Simulation summary

According to HISS, As on Ga's site near the interface of Al2O3 on As-terminated GaAs(001) (8.1 Å into the GaAs from interface 2, the lower As-terminated (001) face of GaAs against Al2O3, at a site bonded to 4 As) (remark: one site in one model; shallow levels aren't counted) has a lowest-energy charge state with the Fermi level at the GaAs valence band edge of 2 e and a charge state with the lowest formation energy for E_F at the CBM of GaAs of 0.00 e.